When AuAlS2 (C2/c) is calculated with r²SCAN+rVV10, the monolayer thickness excluding van der Waals radii is 2.55 Å, the bulk layer spacing d is 5.12 Å and the shortest interlayer contact is 3.53 Å.
We ran r²SCAN+rVV10 on monoclinic RbC4O3SF9 (P21/c) and found that its monolayer thickness excluding van der Waals radii is 16.12 Å, its bulk layer spacing d is 16.33 Å and its shortest interlayer contact is 2.80 Å.
We ran r²SCAN+rVV10 on monoclinic copper selenide (Cu2Se) (C2/m) and found that its monolayer thickness excluding van der Waals radii is 3.95 Å, its bulk layer spacing d is 6.79 Å and its shortest interlayer contact is 3.50 Å.
When orthorhombic UO2(OH)2 (Cmce) is calculated with r²SCAN+rVV10, the monolayer thickness excluding van der Waals radii is 3.34 Å, the bulk layer spacing d is 5.11 Å and the shortest interlayer contact is 1.78 Å.
We ran r²SCAN+rVV10 on C15H12CoN6O3 (P-1) and found that its monolayer thickness excluding van der Waals radii is 6.58 Å, its bulk layer spacing d is 5.48 Å and its shortest interlayer contact is 1.73 Å.
When trigonal GaSiAsS (P3m1) is calculated with r²SCAN+rVV10, the monolayer thickness excluding van der Waals radii is 4.51 Å, the strain ε of the layer when freed from the bulk is -0.2 %, the bulk layer spacing d is 7.80 Å and the shortest interlayer contact is 3.91 Å.
When monoclinic ordered NbTe0.5S1.5 (Pm) is calculated with r²SCAN+rVV10, the monolayer thickness excluding van der Waals radii is 3.54 Å, the strain ε of the layer when freed from the bulk is 0.0 %, the bulk layer spacing d is 6.49 Å and the shortest interlayer contact is 3.60 Å.
We ran r²SCAN+rVV10 on orthorhombic ordered GeSe0.5S0.5 (Pmc21) and found that its monolayer thickness excluding van der Waals radii is 2.60 Å, its bulk layer spacing d is 5.37 Å and its shortest interlayer contact is 3.33 Å.
We ran r²SCAN+rVV10 on monoclinic C10H10LiNO3 (C2) and found that its monolayer thickness excluding van der Waals radii is 13.53 Å, its bulk layer spacing d is 12.50 Å and its shortest interlayer contact is 2.31 Å.
When TiCl3 (C2/c) is calculated with r²SCAN+U+rVV10, the monolayer thickness excluding van der Waals radii is 2.83 Å, the bulk layer spacing d is 5.82 Å and the shortest interlayer contact is 3.63 Å.
When trigonal Nb3Br7Cl (P3m1) is calculated with r²SCAN+rVV10, the monolayer thickness excluding van der Waals radii is 3.59 Å, the strain ε of the layer when freed from the bulk is 0.0 %, the bulk layer spacing d is 6.48 Å and the shortest interlayer contact is 3.56 Å.
When Hf2SbSe6 (C2/m) is calculated with r²SCAN+rVV10, the monolayer thickness excluding van der Waals radii is 3.17 Å, the strain ε of the layer when freed from the bulk is 0.0 %, the bulk layer spacing d is 6.31 Å and the shortest interlayer contact is 3.61 Å.
When triclinic barium palladium arsenide (Ba8Pd2As) (P-1) is calculated with r²SCAN+rVV10, the monolayer thickness excluding van der Waals radii is 3.64 Å, the bulk layer spacing d is 7.60 Å and the shortest interlayer contact is 4.75 Å.
When monoclinic manganese chromium selenide (MnCrSe4) (P2/m) is calculated with r²SCAN+rVV10, the monolayer thickness excluding van der Waals radii is 2.96 Å, the bulk layer spacing d is 5.65 Å and the shortest interlayer contact is 3.47 Å.
When triclinic C14H16N2O8Zn (P-1) is calculated with r²SCAN+rVV10, the monolayer thickness excluding van der Waals radii is 5.35 Å, the bulk layer spacing d is 5.11 Å and the shortest interlayer contact is 1.74 Å.
We ran r²SCAN+rVV10 on rhombohedral thallium osmium oxide (TlOsO3) (R-3) and found that its monolayer thickness excluding van der Waals radii is 5.06 Å, its strain ε of the layer when freed from the bulk is -0.6 %, its bulk layer spacing d is 6.65 Å and its shortest interlayer contact is 3.47 Å.
We ran r²SCAN+rVV10 on monoclinic MgPSeS2 (C2/m) and found that its monolayer thickness excluding van der Waals radii is 3.53 Å, its strain ε of the layer when freed from the bulk is 0.0 %, its bulk layer spacing d is 6.71 Å and its shortest interlayer contact is 3.85 Å.
When Ca3Cu2O4Br2 (I4/mmm) is calculated with r²SCAN+rVV10, the monolayer thickness excluding van der Waals radii is 9.06 Å, the strain ε of the layer when freed from the bulk is -0.2 %, the bulk layer spacing d is 11.71 Å and the shortest interlayer contact is 3.83 Å.
When rhombohedral intermetallic BaSrIrCu (R3m) is calculated with r²SCAN+rVV10, the monolayer thickness excluding van der Waals radii is 3.89 Å, the strain ε of the layer when freed from the bulk is 0.7 %, the bulk layer spacing d is 8.06 Å and the shortest interlayer contact is 4.78 Å.
We ran r²SCAN+rVV10 on InCrS3 (P21/m) and found that its monolayer thickness excluding van der Waals radii is 5.81 Å, its bulk layer spacing d is 8.59 Å and its shortest interlayer contact is 3.65 Å.
When trigonal HfPoS (P3m1) is calculated with r²SCAN+rVV10, the monolayer thickness excluding van der Waals radii is 3.23 Å, the strain ε of the layer when freed from the bulk is 0.3 %, the bulk layer spacing d is 6.50 Å and the shortest interlayer contact is 3.92 Å.
We ran r²SCAN+rVV10 on monoclinic PdGeO4 (C2/m) and found that its monolayer thickness excluding van der Waals radii is 1.96 Å, its bulk layer spacing d is 4.39 Å and its shortest interlayer contact is 2.97 Å.
We ran r²SCAN+rVV10 on monoclinic cadmium indium fluoride (CdInF3) (C2/m) and found that its monolayer thickness excluding van der Waals radii is 5.50 Å, its bulk layer spacing d is 6.92 Å and its shortest interlayer contact is 2.84 Å.
When Zr3TaS8 (R-3m) is calculated with r²SCAN+rVV10, the monolayer thickness excluding van der Waals radii is 2.98 Å, the strain ε of the layer when freed from the bulk is 0.0 %, the bulk layer spacing d is 5.97 Å and the shortest interlayer contact is 3.62 Å.
We ran r²SCAN+rVV10 on GaSiSe (R-3m) and found that its monolayer thickness excluding van der Waals radii is 7.83 Å, its strain ε of the layer when freed from the bulk is 0.0 %, its bulk layer spacing d is 11.11 Å and its shortest interlayer contact is 3.94 Å.
When monoclinic GeSi2As3 (C2/m) is calculated with r²SCAN+rVV10, the monolayer thickness excluding van der Waals radii is 4.76 Å, the bulk layer spacing d is 6.92 Å and the shortest interlayer contact is 3.66 Å.
When AsPoBr (P3m1) is calculated with r²SCAN+rVV10, the monolayer thickness excluding van der Waals radii is 3.35 Å, the strain ε of the layer when freed from the bulk is -0.7 %, the bulk layer spacing d is 6.20 Å and the shortest interlayer contact is 3.55 Å.
We ran r²SCAN+rVV10 on rhombohedral vanadium selenide (VSe2) (R3m) and found that its monolayer thickness excluding van der Waals radii is 3.16 Å, its strain ε of the layer when freed from the bulk is 0.0 %, its bulk layer spacing d is 6.39 Å and its shortest interlayer contact is 3.76 Å.
We ran r²SCAN+rVV10 on monoclinic CH4LiN3 (P21/c) and found that its monolayer thickness excluding van der Waals radii is 6.30 Å, its bulk layer spacing d is 6.97 Å and its shortest interlayer contact is 2.17 Å.
We ran r²SCAN+rVV10 on rhombohedral intermetallic Sr2PtCu (R3m) and found that its monolayer thickness excluding van der Waals radii is 3.77 Å, its strain ε of the layer when freed from the bulk is 0.7 %, its bulk layer spacing d is 7.72 Å and its shortest interlayer contact is 4.59 Å.
When trigonal strontium nitride (Sr2N) (P-3m1) is calculated with r²SCAN+rVV10, the monolayer thickness excluding van der Waals radii is 2.73 Å, the strain ε of the layer when freed from the bulk is 0.4 %, the bulk layer spacing d is 6.99 Å and the shortest interlayer contact is 4.79 Å.
We ran r²SCAN+rVV10 on monoclinic NaInGeS3 (P21/m) and found that its monolayer thickness excluding van der Waals radii is 9.45 Å, its bulk layer spacing d is 10.63 Å and its shortest interlayer contact is 2.96 Å.